[rev-vdW-DF2] reaction Mo((CH3)3CN)(N(CH3)2)2* → Mo(N(CH3)2)2* + (CH3)3CN* on Mo/N-terminated β-Mo2N(001) (remark: the program warned about an electronic state; the barrier may be too low, as DFT didn't follow the whole path): Mo-N distance in the transition state (breaking bond) = 2.72 Å, magnitude of the transition state's imaginary frequency (rigid slab) = 87 cm-1, net Bader charge on the adsorbate in the transition state = -1.01 e, zero-point correction to the forward barrier = 0.01 eV
[rev-vdW-DF2] *Mo(N(CH3)2)2 → *Mo(N(CH3)2) + *N(CH3)2 over Mo(110): Mo-N distance in the transition state (breaking bond) = 2.90 Å, magnitude of the transition state's imaginary frequency (rigid slab) = 170 cm-1, net Bader charge on the adsorbate in the transition state = -0.78 e, zero-point correction to the forward barrier = -0.05 eV